DFT results

| Compound | Space group | Case | Functional | Remark | Result |
|---|---|---|---|---|---|
| CH₂CH₂CH₂CH₂CH ring adsorbed on the Si-terminated (011) face of RhSi in the MnP structure (cell setting b < a < c) | - | - | rev-vdW-DF2 | - | shortest interfacial C–Si bond, adsorbate C to surface Si 1.92 Å; largest C-C bond length inside the adsorbate 1.56 Å |
| clean (111) facet of Cu | - | tris(dimethylamino)silane adsorbed, 0.88 nm² supercell | transition-state theory on optB88-vdW//r2SCAN+rVV10 | not checked against measurements | molecular desorption activation energy from the local Arrhenius slope at 250 °C 0.83 eV; log10 of the rate coefficient for molecular desorption in s⁻¹ at 150 °C 9.1; log10 of the rate coefficient for molecular desorption in s⁻¹ at 250 °C 11.0; log10 of the rate coefficient for molecular desorption in s⁻¹ at 350 °C 12.3; log10 of the rate coefficient for molecular desorption in s⁻¹ at 450 °C 13.2 |
| low quartz (SiO₂) | - | Si monovacancy, charge state 0 | r²SCAN | - | Bader charge of one O atom 1.2 Å from the defect center -1.59 e; Bader charge of one O atom 1.7 Å from the defect center -0.04 e; Bader charge of one O atom 1.8 Å from the defect center -0.78 e; Bader charge of one O atom 1.9 Å from the defect center -0.81 e; average net Bader charge of 2 silicon atoms at a distance of 2.4 Å from the defect centre 3.22 e; Bader charge of one O atom 3.1 Å from the defect center -1.61 e |
| single Cr adatom on uncoated TiN(100) | - | - | RPBE | the same calculation in r2SCAN+rVV10 missed its lab check on barriers; the program warned about an electronic state | lowest-barrier direction's hop activation energy 0.345 eV |
| W | Im-3m | Zr on W's site at the top of the slip by 1/2[11-1] on (112) | RPBE on r2SCAN geometries | not checked against measurements | segregation energy at the site closest to the fault plane (negative = bound) -0.287 eV |
| adsorbed layer of bromine atoms on the Si termination of HfSi(210) (lattice constants a > c > b) | - | surface cell area 1.07 nm² | r2SCAN+rVV10//rev-vdW-DF2 | not checked against measurements | ΔEf per adsorbate at 7.5 nm^-2 vs. Br₂(g), mean -2.00 eV; ΔEf per adsorbate at 8.4 nm^-2 vs. Br₂(g), mean -1.86 eV; ΔEf per adsorbate at 9.4 nm^-2 vs. Br₂(g), mean -1.69 eV |
| clean Mo(110) single-crystal surface | - | ordered monolayer of the alcohol C18H38O (R-OH → RO* + ½ H2, R = octadecyl), areal density 4.09 nm⁻², 2-molecule supercell | optB88-vdW on rev-vdW-DF2 geometries | not checked against measurements; noisy by about 0.05 eV | work function Φ of the uncoated substrate 4.85 eV |
| anatase TiO2 | I41/amd | Fe on Ti's site, charge -2, spin 2, about D2d symmetry, nucleus: O with 2 Ti at 1.87 to 1.88 Å and 1 Fe at 2.11 Å, 2.11 Å from the atom with the most spin, mean of 2 alike | PBEsol on HSE06 geometries | - | isotropic hyperfine parameter a for ¹⁷O -10.1 MHz; ¹⁷O anisotropic HFCC A_aniso (A∥ = A_iso + 2A_aniso) -2.51 MHz; CQ(¹⁷O) 1.04 MHz; Voronoi spin population of the atom 0.104 electrons |
| Ti_Al substitution at the CSL Σ5 (310)[001] symmetric tilt boundary in θ CuAl₂ | - | A = 0.91 nm² per solute | GGA-PBEsol | not checked against measurements | change in ideal work of separation per segregant atom, Rice-Wang thermodynamic model, segregant remaining at its as-fractured site (negative if embrittling) 0.46 eV |
| gas-phase oxidative addition IrCp(CO) + HCl → IrHCpCl(CO) | - | - | ωB97X-D3(BJ) | - | Cl–H distance in the product (broken bond) 2.67 Å; Mayer bond order of the broken Cl-H bond in the product 0.00; Ir-Cl distance in the product (new bond) 2.34 Å; Mayer bond order of the product's new iridium–chlorine bond 0.79; Ir-H distance in the product (new bond) 1.57 Å; Mayer bond order of the product's new iridium–hydrogen bond 0.86 |
| substrate-free HfO₂ film with a thickness of 8 cation layers, cut parallel to the (101) plane of the polar Pca21 crystal | - | polar axis along c, 1×2 cell, OH⁻ added to the positive face and H⁺ to the negative face, 1 of each per 73 Å² cell | r2SCAN on r2SCAN+rVV10 geometries | not checked against measurements | parent-crystal ΔE vs. bulk monoclinic (P21/c) 61.7 meV per cation |
| Sb adatom on free-standing 1H-WS₂ monolayer with a WS_3 vacancy cut from the upper face, one W removed with three of its S neighbours | - | - | r2SCAN+rVV10 | not checked against measurements; leaving the opening costs more | through-sheet diffusion barrier from above, starting at the landing site 1.43 eV; permeation barrier through the sheet from the lower side, relative to the adsorption site where the atom lands 1.29 eV |
| Zr-substituted wurtzite Al₀.₇₅Sc₀.₂₅N (cation-site fraction 6.25%) with compensating cation vacancies (cation-site fraction 2.08%) | - | zero pressure, one Al₃₂Sc₁₂Zr₃N₄₈ SQS | r2SCAN+rVV10 | - | ECN of Al 4.0; mean bond length around Al 1.902 Å; ECN of Sc 4.0; mean bond length around Sc 2.086 Å; ECN of Zr 4.5; mean bond length around Zr 2.104 Å |
| amorphous mixed oxide of indium, gallium and zinc in the atomic proportions 4:1:1 | - | O atom (bonded to 3 In and 1 Ga; 3.18 Å from the defect) at an O vacancy holding two H (charge 0; as two H on metals; the missing O was bonded to 3 In and 1 Zn; nearest metals In at 2.1 Å, In at 2.1 Å, In at 2.1 Å, In at 3.3 Å and In at 3.8 Å) | r²SCAN | not checked against measurements; a learned potential made the glass; includes a lasting rearrangement of the glass; with the core hole its sign may differ | initial-state O 1s core-level binding energy shift relative to the O average in the defect-free film 0.22 eV; initial-state chemical shift of the O 1s XPS binding energy from the same atom's defect-free value -0.07 eV |
| reaction cyclo[CH(SiH2)CHCHCHCH]* → (Cp)* + SiH2* on Sc/Si-terminated ScSi(010) (axes c < a < b) | - | - | harmonic transition-state theory on RPBE//rev-vdW-DF2 | the program warned about an electronic state | log10 k_fwd (s⁻¹) at 200 °C 10.2; log10 k_fwd (s⁻¹) at 300 °C 10.7; log10 k_fwd (s⁻¹) at 400 °C 11.0; log10 of the reverse rate constant in s⁻¹ at 300 °C, per site at unit coverages 1.9 |
| gas-phase electron-impact dissociative ionization Co(CO)(NO)(OH₂) + e⁻ → NO⁺ + Co(CO)(OH₂) + 2e⁻ | - | - | ωB97M-V//ωB97X-D3(BJ) | not checked against measurements; spin-contaminated | thermochemical threshold at 0 K 10.91 eV |